Calculated properties

Formula  Symmetry  System  Functional  Remark  Result
monoclinic zirconium oxide  P21/c  N_O-Ti_Zr  r²SCAN  N_O–Ti_Zr(+5) may not be converged  metastable transition level above valence band (+6/+5) -0.80 eV
monoclinic hafnium dioxide  -  C_O-Cu_i  r²SCAN  C_O–Cu_i(+7) may not be converged; a level of C_O–Cu_i may be missing  metastable transition level above valence band (+7/+6) 1.85 eV